DFT results

* intermetallic ScMo5 (C2/m), P = 12 GPa: r2SCAN DOS near EF (about ±0.2 eV) 0.617 states/eV per atom